Task: estimate the r2SCAN meta-GGA result for W solute atom in the Σ9 (221)/[1-10] symmetric tilt GB of face-centred cubic Rh (areal solute density 1/0.87 nm⁻²) (remark: not checked against measurements; the host has moments that may be an artifact).
Answer: solute segregation energy at the fracture surface, lowest-energy site of both surfaces, relative to a substitutional site in bulk Rh (negative means attraction to the surface) -0.37 eV

Task: estimate the HSE06-D3(BJ)//r2SCAN+rVV10 result for the reaction O-H* + Ru(EtCp)2 → O-Ru(EtCp)* + EtCpH (Ru(EtCp)2 = bis(ethylcyclopentadienyl)ruthenium) at a full inhibitor layer of acetylacetone (enol) (bound by Hacac + OH* → C5H7O2* + H2O; 2.8 per nm²) on wz-CoO(0001) with 5.7 bridging OH nm⁻², as a model of the native oxide on cobalt (1.40 nm² surface unit cell) (remark: not checked against measurements; other bonds change too).
Answer: ΔE, separated reactants → adsorbed products 3.62 eV and ΔEr for non-interacting reactants going to non-interacting products 3.23 eV

Task: estimate the scalar-relativistic CCSD(T) result for the H–Kr pair (neutral atoms, isolated) (lowest-lying state found, measured from the free-atom dissociation limit) (remark: not checked against measurements).
Answer: energy relative to the separated atoms at R = 0.05 Å 6966.9 eV, energy relative to the separated atoms at R = 0.07 Å 4366.7 eV, energy relative to the separated atoms at R = 0.1 Å 2564.7 eV, energy relative to the separated atoms at R = 0.125 Å 1789.9 eV, energy relative to the separated atoms at R = 0.15 Å 1303.5 eV and energy relative to the separated atoms at R = 0.2 Å 749.1 eV

Task: estimate the r2SCAN+rVV10 result for the reaction H* + H* → H2(g) (recombinative desorption; both atoms leave one Ge atom) with both atoms from the first of two neighbouring top atoms that aren't dimerised (GeH-H and GeH-H) on H-covered Si(001)-2×1, with its top two layers of Ge (surface cell area 2.36 nm²).
Answer: ZPVE correction to the activation barrier -0.12 eV and difference in zero-point energy between the separated products and the reactant state (products minus reactant) -0.13 eV

Task: estimate the r2SCAN-D4//ωB97X-D3(BJ) result for the AlCl⁻ + SiH3 channel of dissociative attachment to Al(SiH3)Cl in the gas phase (remark: not checked against measurements).
Answer: thermochemical threshold Eth(0 K) 0.87 eV

Task: estimate the HSE06 on r2SCAN geometries (VASP) result for As replacing Ga at the coherent twin interface with (111) twin plane in gallium(III) phosphide (GaP) (space group F-43m) (rotation twin, charge state 0, relative to the same site in the bulk) (remark: not checked against measurements).
Answer: relative energy of the site in a hexagonally stacked layer 1.2 Å from the fault centre towards the anion-terminated face -0.049 eV and segregation energy in a cubic-stacked layer 2.0 Å from the fault centre towards the cation face -0.129 eV

Q: What does r2SCAN+rVV10 give for polar orthorhombic Hf0.5Zr0.5O2 (space group 29) with cation-site La at 12.5% and compensating O vacancies on 3.12% of the O sublattice (stress-free, Hf14Zr14La4O62 SQS supercell, one configuration)?
A: The effective coordination number (ECN) of O is 3.2 and the average length of bonds to O is 2.144 Å.

Task: estimate the r2SCAN meta-GGA result for the vacancy-hydrogen pair (Vac(C)–H(i)) in 4H-carborundum (4H structure, charge state +1, at the carbon site coordinated by 4 silicon atoms at 1.89 Å).
Answer: average net Bader charge of 2 silicon atoms at a distance of 3.2 Å from the defect centre 2.75 e and Bader charge of one C atom 3.5 Å from the defect center -2.71 e

Q: What does dielectric-dependent range-separated hybrid r2SCAN give for nickel ad-atom on a free-standing single sheet of hexagonal BN?
A: The ground-state charge for electron chemical potential at midgap is 0.00 e, the largest stable q (signed) is 1 e and the most negative stable charge state is -1 e.

Task: estimate the r2SCAN on r2SCAN+rVV10 geometries result for a Si atom (bonded to H and 3 C) of intact adsorbed SiHMe3 on Mo(110), with half a layer of O in threefold hollows (2×1) (coverage 0.89 per nm²) (remark: at best metastable, as a reacted form is lower).
Answer: ground-state Bader charge of Si 2.72 e, Bader charge on Si in the core-hole state, including the charge of the hole 1.62 e and adsorbate's uptake of Bader electrons in response to core ionisation (overstates the charge transfer) 0.47

Task: estimate the B2GP-PLYP-D3(BJ)//ωB97X-D3(BJ) result for the gas-phase ion-pair formation e⁻ + i-Si4H10 → Si(SiH3)3⁺ + H⁻ + e⁻ (remark: not checked against measurements).
Answer: thermochemical threshold Eth(0 K) 10.15 eV

Q: What does ωB97M(2) with measured sublimation enthalpies and rev-vdW-DF2's formation energy of the solid give for the reaction 7/6 Al(CH3)3(g) + TiI4(g) → TiAl(s) + 1/6 AlI3(g) + 7/2 CH3I(g) (remark: the same calculation in ωB97M-V missed its lab check)?
A: The ΔH_rxn(298 K) is 3.24 eV.

Task: estimate the r2SCAN meta-GGA result for an In atom (bonded to 5 O; 3.84 Å from the defect) at an O vacancy holding one H (charge -1; as H on metal; the missing O was bonded to 1 In, 1 Ga and 1 Zn; nearest metals Zn at 1.5 Å, Ga at 1.9 Å, In at 2.2 Å, Zn at 2.7 Å and In at 3.1 Å) in low-density non-crystalline InGaZnO4 (mass density 5.24 g/cm³) (remark: not checked against measurements; a learned potential made the glass; metals trap two of the electrons, and in HSE06 such forms are almost never as stable as charge +1; without the cell's charged background, about 0.2 eV higher per unit of positive charge; with the core hole its sign may differ).
Answer: initial-state chemical shift of the In 1s binding energy from its mean in the defect-free film 0.13 eV and ΔEB(In 1s, initial state) with respect to the same site in the defect-free cell -0.14 eV

Task: estimate the ωB97M-V/SMD//B3LYP-D4 with 12 explicit outer waters plus a DLPNO-CCSD(T) correction found without them result for the aqueous equilibrium [ZnF2(H2O)4] ⇌ [ZnF2(OH)(H2O)]⁻ + 2 H2O + H⁺ (remark: the same calculation in ωB97M-V/SMD missed its lab check; the method's mean absolute error on like measurements is 1.9 log units).
Answer: acid ionization constant (pK_a) at 25 °C 9.8

Q: What does HSE06 ΔSCF on r2SCAN geometries give for an O atom (neighbours Ga at 1.83 Å (which has 5 O), Ga at 1.86 Å (4 O), Zn at 2.06 Å (5 O)) in amorphous phase of In-Ga-Zn-O with 1:4:1 cation stoichiometry (pristine, quenched model 1) (remark: not checked against measurements; a learned potential made the glass)?
A: The O 1s core-level binding energy shift relative to the O average in the defect-free film is -0.28 eV.

Q: What does r2SCAN+rVV10 give for atomic H adsorbed on α-quartz SiO2(0001) with 9.7 F per nm² (adsorbate loading of 0.70 per nm²)?
A: The Q_Bader(adsorbate), net is 0.02 e, the shift in the local vacuum level above the surface upon adsorption is -0.01 eV and the absolute value of the Hirshfeld magnetic moment on the adsorbate is 0.90 Bohr magnetons.